Task: estimate the PBE0-D3(BJ)//ωB97X-D3(BJ) result for gaseous LaFCl2 (name: dichlorofluorolanthanum) (remark: not checked against measurements).
Answer: adiabatic ionization energy 9.82 eV, E(neutral) − E(anion) with both at the neutral equilibrium geometry 1.20 eV, EA (adiabatic) 1.22 eV and anion vertical electron detachment energy (VEDE) 1.42 eV

Task: estimate the B2GP-PLYP-D3(BJ)//ωB97X-D3(BJ) result for gaseous CHClI2 (name: chlorodiiodomethane) (remark: not checked against measurements).
Answer: adiabatic IE with rearrangement upon ionization 9.09 eV, E(neutral) − E(anion) with both at the neutral equilibrium geometry 0.59 eV and adiabatic electron affinity for forming the anion as weakly bound fragments 1.46 eV

Q: What does CCSD(T)//ωB97X-D3(BJ) give for gaseous NiCl2 (name: nickel dichloride) (remark: not checked against measurements; a ground state's spin is unsure)?
A: The adiabatic ionization energy is 11.57 eV.

Task: estimate the ωB97M-V//ωB97X-D3(BJ) result for gaseous IrClBr2 (name: dibromochloroiridium) (remark: not checked against measurements; a ground state's spin is unsure).
Answer: adiabatic ionization energy 9.43 eV, EA (adiabatic) 3.55 eV and anion vertical electron detachment energy (VEDE) 3.68 eV

Task: estimate the ωB97M-V//ωB97X-D3(BJ) result for gaseous BMeEt (name: ethyl(methyl)boron).
Answer: adiabatic ionization energy 5.81 eV

Task: estimate the PBE0-D3(BJ)//ωB97X-D3(BJ) result for gaseous CClI2 (name: chlorodiiodomethyl radical).
Answer: adiabatic ionization energy 7.64 eV

Q: What does ωB97M-V//ωB97X-D3(BJ) give for gaseous c-C4F7 (name: heptafluorocyclobutyl radical)?
A: The adiabatic ionization energy is 10.06 eV and the EA (adiabatic) is 3.10 eV.

Q: What does B2GP-PLYP-D3(BJ)//ωB97X-D3(BJ) give for gaseous CI (name: iodomethylidyne radical)?
A: The adiabatic ionization energy is 8.46 eV.

Q: What does CCSD(T)//ωB97X-D3(BJ) give for gaseous GeS (name: germanium monosulfide) (remark: not checked against measurements)?
A: The adiabatic ionization energy is 10.03 eV, the E(neutral) − E(anion) with both at the neutral equilibrium geometry is 0.44 eV, the EA (adiabatic) is 0.60 eV and the anion vertical electron detachment energy (VEDE) is 0.67 eV.

Task: estimate the r2SCAN-D4//ωB97X-D3(BJ) result for gaseous In(NEtMe)2 (name: bis(ethylmethylamido)indium) (remark: not checked against measurements; the ion is at best metastable).
Answer: adiabatic ionization energy 6.16 eV

Task: estimate the ωB97M-V//ωB97X-D3(BJ) result for gaseous NiFCl (name: chlorofluoronickel) (remark: not checked against measurements; a ground state's spin is unsure).
Answer: adiabatic ionization energy 11.69 eV

Task: estimate the CCSD(T)//ωB97X-D3(BJ) result for gaseous BaI (name: barium monoiodide) (remark: not checked against measurements; the ion may have a lower form; the neutral has a lower form).
Answer: adiabatic ionization energy 5.06 eV